Simulation summary

Ca2GaBi4 in No. 139, neutral bismuth on the calcium site (Bi(Ca)), pure-element reservoirs, 28-atom supercell by PET-MAD-S 1.6 (machine-learned potential) -> defect formation energy 3.09 eV
TiCo2Al3 in No. 123 by PBEsol -> lowest zone-centre optic mode frequency (negative when imaginary) 156.4 cm⁻¹
MgScPt (0 0 1) in No. 62, thickness t = 8.3 Å by r2SCAN -> calculated band gap 0.00 eV
HfZr2Ti2N5 in No. 107 by HSE06 -> density of states N(E) averaged over approximately E_F ± 0.2 eV 0.328 states/eV per atom
Ca2MnO4 in No. 64, neutral vacancy on the oxygen sublattice (V(O)) (6-fold site), supercell size: 28 atoms by r2SCAN+rVV10 (remark: not the ground state) -> cell spin magnetic moment 14 μB, largest on-site spin moment 3.494 μB
L12 TaIr3 in Pm-3m by vdW-DF-cx -> density of states N(E) averaged over approximately E_F ± 0.4 eV 0.424 states/eV per atom
NiBi2F8 in C2/m by rVV10 (remark: not the ground state) -> lowest zone-centre optic mode frequency (negative when imaginary) 60.20 cm⁻¹
Ir3Co in No. 12, platinum substitutional on iridium (Pt(Ir)) (next to 3 Co and 9 Ir), 1 out of 27 by PBEsol -> substitutional energy 0.04 eV
TiNi2Cu (1 1 0) in No. 123, thickness t = 4.3 Å by MACE-MPA-0 (machine-learned potential) -> surface energy 1.47 J/m²
IrCoPbO6 in No. 162 by HSE06 -> largest on-site spin moment 0.930 μB
FrZnBi (11-20) in No. 187, thickness t = 11.7 Å by optPBE-vdW (remark: doubtful: it includes the strain energy of another functional's geometry) -> surface energy 0.31 J/m²
Mg3HfNi4 (1 1 0) in No. 123, thickness t = 4.3 Å by GAM (remark: doubtful: it includes the strain energy of another functional's geometry) -> surface energy 1.59 J/m²
Y2NO in No. 166 by PBEsol -> θ_D from elastic constants 584.2 K
Mg2PdSn2, film, in (101) orientation,, thickness ≈ 9 Å, indices referred to the ordered cell, In substituted for the outermost Mg by HSE06 -> calculated band gap 0.00 eV
Mn2PtNi9 in No. 164 by PBEsol -> c13 112.2 GPa, c33 393.0 GPa, c44 82.60 GPa, largest on-site spin moment 3.205 μB, Hill-averaged Poisson ratio 0.295, polycrystalline longitudinal sound velocity 5.740 km s⁻¹
Y6RhIn2 in No. 189 by LDA -> density of states N(E) averaged over approximately E_F ± 0.4 eV 1.364 states/eV per atom